LaCuSi (space group P63/mmc, #194), neutral v_La defect, La-rich by r2SCAN meta-GGA → unrelaxed formation energy 4.62 eV, change of net moment 0.0 μB
BaAgZr2F11 (space group I41/a, #88), neutral v_F defect, site 16f at 0.07 0.04 0.17, F-rich by r2SCAN meta-GGA → unrelaxed formation energy 6.17 eV, change of net moment 1 μB
Y4Ru3Au (space group P4/mmm, #123), neutral v_Y defect, site 2g at 0 0 0.36, Y-rich by r2SCAN meta-GGA (remark: ends as Ru on Y's site beside a vacancy of Ru) → unrelaxed formation energy 3.91 eV
WNiP2 (space group P63/mmc, #194), neutral v_W defect, W-rich by r2SCAN meta-GGA → unrelaxed formation energy 3.15 eV, change of net moment 0.0 μB
Pu(HPO3)2 (space group P-3m1, #164), neutral v_P defect, P-rich by r2SCAN+rVV10 → unrelaxed formation energy 14.88 eV, change of net moment 1 μB
FeCo3Al4 (space group P4/mmm), neutral Al vacancy, site 2h at 0.5 0.5 0.14, Al-rich by r2SCAN meta-GGA (remark: ends as Co on Al's site beside a vacancy of Co) → unrelaxed formation energy 3.55 eV, change of net moment 1.8 μB
BaMn2Ge2 (space group I4/mmm, #139), neutral v_Mn defect, Mn-rich by r2SCAN meta-GGA → unrelaxed formation energy 1.71 eV, change of net moment 4.6 μB
InGaSb2 (space group I-42d), neutral Sb vacancy, Sb-rich by r2SCAN+rVV10 → unrelaxed formation energy 3.41 eV